Calculated properties

Task: estimate the r2SCAN+rVV10 with HSE06 band edges result for the lithium iodide (100)/aluminum antimonide (110) heterojunction.
Answer: valence band offset of LiI with respect to AlSb -2.57 eV and conduction band offset of LiI with respect to AlSb 0.837 eV

Q: What does r2SCAN+rVV10 with HSE06 band edges give for the indium arsenide (110)/thulium oxide (110) heterojunction (remark: 4f levels left out)?
A: The valence band offset of InAs with respect to Tm₂O₃ is 2.41 eV and the conduction band offset of InAs with respect to Tm₂O₃ is -2.94 eV.

Q: What does r2SCAN+rVV10 with HSE06 band edges give for the LiC (101)/copper indium diselenide (110) heterojunction?
A: The valence band offset of LiC with respect to CuInSe₂ is -2.83 eV and the conduction band offset of LiC with respect to CuInSe₂ is 1.07 eV.

Task: estimate the r2SCAN+rVV10 with HSE06 band edges result for P63/mmc MoSe2(0001) on Fd-3m MgAl2O4(111).
Answer: valence band offset of MoSe₂ with respect to MgAl₂O₄ 0.515 eV and conduction band offset of MoSe₂ with respect to MgAl₂O₄ -5.35 eV

Q: What does r2SCAN+rVV10 with HSE06 band edges give for the rubidium chloride (100)/tantalum oxynitride (111̄) heterojunction?
A: The valence band offset of RbCl with respect to TaON is -1.13 eV and the conduction band offset of RbCl with respect to TaON is 2.08 eV.

Task: estimate the r2SCAN+rVV10 with HSE06 band edges result for the Ba₃P₂O₈ (0001)/hexagonal molybdenum disulfide (0001) heterojunction.
Answer: valence band offset of Ba₃P₂O₈ with respect to MoS₂ 0.111 eV and conduction band offset of Ba₃P₂O₈ with respect to MoS₂ 5.72 eV

Task: estimate the r2SCAN+rVV10 with HSE06 band edges result for the cuprous oxide (111)/strontium sulfide (100) heterojunction.
Answer: valence band offset of Cu₂O with respect to SrS 1.00 eV and conduction band offset of Cu₂O with respect to SrS -0.462 eV

Task: estimate the r2SCAN+rVV10 with HSE06 band edges result for the boron arsenide (110)/bismuth scandate (010) heterojunction, lattice match 2.
Answer: valence band offset of BAs with respect to BiScO₃ 2.75 eV and conduction band offset of BAs with respect to BiScO₃ 0.917 eV